DFT results

| Compound | Space group | System | Method | Remark | Result | measured |
|---|---|---|---|---|---|---|
| Au8Zn2Al | C2/m | - | DFT-r2SCAN | - | lowest ω_opt(Γ) (< 0 if imaginary) 22.06 1/cm | - |
| MnIrNiAl | Pmmm | - | DFT-r2SCAN | doubtful: it relaxed to a cell whose proportions differ from the given one's by over 8% | lowest ω_opt(Γ) (< 0 if imaginary) 126.9 1/cm | - |
| FeCoNi6 | P4/mmm | - | DFT-r2SCAN | - | lowest ω_opt(Γ) (< 0 if imaginary) 152.3 1/cm | - |
| C4H10Cl2N6O4Zn | P21/c | at 4 GPa | DFT-r2SCAN | - | lowest ω_opt(Γ) (< 0 if imaginary) 51.07 1/cm; mean high-frequency relative permittivity 2.928; orientationally averaged refractive index in the long-wavelength limit 1.711 | - |
| Rb2Se5 | C2/m | - | WC | - | lowest ω_opt(Γ) (< 0 if imaginary) 49.21 1/cm | - |
| PdNiSi | P4/nmm | - | SevenNet-l3i5 (machine-learned potential) | - | lowest ω_opt(Γ) (< 0 if imaginary) 85.68 1/cm | - |
| Au2CuSn | Fm-3m | under 6 GPa pressure | PET-OMat-S (machine-learned potential) | - | lowest ω_opt(Γ) (< 0 if imaginary) 84.82 1/cm | - |
| Sn2SeO5 | P-421c | - | SevenNet-0 (machine-learned potential) | - | lowest ω_opt(Γ) (< 0 if imaginary) 21.27 1/cm | - |
| Rb2InBiI6 | R3 | - | DFT-PBEsol | - | lowest ω_opt(Γ) (< 0 if imaginary) 24.11 1/cm | - |
| ordered KTa0.5Nb0.5O3 | Fm-3m | - | DFT-PBEsol | - | lowest ω_opt(Γ) (< 0 if imaginary) -116.3 1/cm; mean high-frequency relative permittivity 5.929; orientationally averaged refractive index in the long-wavelength limit 2.435; optical birefringence (extraordinary minus ordinary) 0.000 | KTa0.5Nb0.5O3 (alloy): refractive index = 2.275 (film, at 488 nm) |
| MoPt2Se5Te | P3m1 | - | r2SCAN+rVV10 | - | lowest ω_opt(Γ) (< 0 if imaginary) 20.66 1/cm | - |
| Hf2Rh4NiPd | Cmmm | - | PET-OMat-S (machine-learned potential) | - | lowest ω_opt(Γ) (< 0 if imaginary) 88.64 1/cm | - |